Formula  Symmetry  Functional  Remark  Formation enthalpy [eV atom⁻¹]
monoclinic Au1 C1 N1 O1  P21/m  r²SCAN+D3(BJ)  -  -0.19
trigonal Al2 La1 Mg1 Pt2  P-3m1  PBEsol  -  -0.92
monoclinic Cu3 Si2  C2/m  PBEsol  -  -0.01
orthorhombic Hf1 Pt1 Zn1  Cmcm  vdW-DF2  -  -0.84
Li3Y6Al2In  Immm  HSE06  -  -0.34
Ti3O  R-3c  r2SCAN  -  -1.53
rhombohedral Cr1 Mo3 Ti2  R-3m  HSE06  -  0.17
triclinic K1 S1 Se2 Sn1  P-1  r2SCAN  -  -0.77
trigonal Ba1 Ir1 O6 Pd1  P312  r2SCAN  -  -1.25
monoclinic Ag1 Au1 O4 Sr2  C2/m  r²SCAN+D4  -  -1.67
cubic Ag1 La1 Y1 Zn1  F-43m  PET-OMat-S (machine-learned potential)  -  -0.31
tetragonal Hg1 Na2 S4 Si1  I-42m  PBEsol  -  -0.78
monoclinic Au1 Cs1 P1 Rb1  P21/m  r2SCAN  -  -0.58
monoclinic ordered CsPbBr1.5Cl1.5  Cm  vdW-DF-cx  doubtful: it includes the strain energy of another functional's geometry  -1.59
rhombohedral Br6 K3 Lu1  R3  SevenNet-l3i5 (machine-learned potential)  -  -1.93
tetragonal Ge2 Ir1 Ni1 Pd2  P-4m2  GAM  -  -0.41
rhombohedral Hg1 Te2 Zr1  R-3m  LAK  doubtful: it includes the strain energy of another functional's geometry  -0.69
cubic Al1 Ca2 O6 V1  Fm-3m  AM05  -  -3.01
trigonal Ge2 Pb1 Si5  P3m1  HSE06  -  0.18
trigonal Ge1 S2 Se2 Ti1  P3m1  LDA  -  -0.76
hexagonal Ni6 Si4 Ta1  P-6m2  LDA  -  -0.61
monoclinic Ca1 Ga2 Se2 Te2  C2  PET-OMAD-S (machine-learned potential)  -  -0.77
cubic Au1 Sb1 Sn1  F-43m  HSE06  -  0.00
tetragonal Hg3 Pb2 Te5  I-4m2  LDA  doubtful: it includes the strain energy of another functional's geometry  -0.04
orthorhombic Ag1 In1 Se1  Cmcm  PET-MAD-S 1.6 (machine-learned potential)  doubtful: it relaxed to a cell whose proportions differ from the given one's by over 8%  -0.15
orthorhombic Ag1 Ba1 Pd2 Pt2  Imm2  MS-B86bl  doubtful: it includes the strain energy of another functional's geometry  -0.27
trigonal O6 Sn1 Sr1 Te1  P312  LDA  doubtful: it includes the strain energy of another functional's geometry  -2.17
tetragonal Cu1 Ni2 W1  P4/mmm  MACE-MPA-0 (machine-learned potential)  -  0.01
trigonal La1 Mg1 Ni2 Sb2  P-3m1  RPA@r²SCAN  -  -0.70
hexagonal Ga1 Pd1 Sc1  P-6m2  BEEF-vdW  -  -0.77
orthorhombic ordered Ge0.4Sn0.6  Imma  PET-OMAD-S (machine-learned potential)  -  0.05
tetragonal ordered In0.25Ga0.5Al0.25  P4/mmm  PBEsol  -  0.09